Computed values

Calculations on gaseous GeHEt2 (name: diethylhydridogermanium) with G0W0@ωB97X-D3(BJ)//ωB97X-D3(BJ) (remark: not checked against measurements) yield a binding energy of occupied level 7, counted from the highest, with levels of like energy grouped of 13.1 eV, a binding energy of occupied level 8, counted from the highest, with levels of like energy grouped of 14.2 eV, a binding energy of occupied level 9, counted from the highest, with levels of like energy grouped of 14.5 eV, a binding energy of occupied level 10, counted from the highest, with levels of like energy grouped of 15.2 eV, a binding energy of occupied level 11, counted from the highest, with levels of like energy grouped of 15.6 eV and a binding energy of occupied level 12, counted from the highest, with levels of like energy grouped of 16.3 eV.

With LAK on r2SCAN geometries, we obtain for an O atom (bonded to 3 Ga; 3.70 Å from the defect) at interstitial H (charge -1; as H on metal; nearest metals Ga at 1.6 Å, Ga at 1.8 Å, Ga at 2.8 Å, Ga at 2.8 Å and Ga at 3.0 Å) in Ga₂O₃ in the amorphous phase (remark: such values missed their lab check; a learned potential made the glass; usually not the lowest form at this charge; includes a lasting rearrangement of the glass) a ¹⁷O C_Q of 4.31 MHz.

Calculations on zinc blende Zn₀.₆₇Mg₀.₃₃O with S on 2.08% of the anion sites (fully relaxed, single Zn₃₂Mg₁₆O₄₇S SQS) with LDA (remark: not checked against measurements) yield an a lattice parameter of 4.513 angstrom.

With harmonic transition-state theory on rev-vdW-DF2, we obtain for the reaction HF* → F* + H* on Ru(0001) precovered with 11.8 F per nm² (1.02 nm² cell) (remark: this method missed its lab check on clean surfaces' barriers; an adsorbed state may be short-lived) a decadic logarithm of the forward rate coefficient in s⁻¹ at 200 °C of -4.0, a decadic logarithm of the forward rate coefficient in s⁻¹ at 300 °C of -0.9 and a decadic logarithm of the forward rate coefficient in s⁻¹ at 400 °C of 1.2.